First-principles data

Within rev-vdW-DF2, F4Si in I-43m, No. 217 is found to have a theoretical smallest valence-to-conduction band gap at the same k-point of 8.209 eV.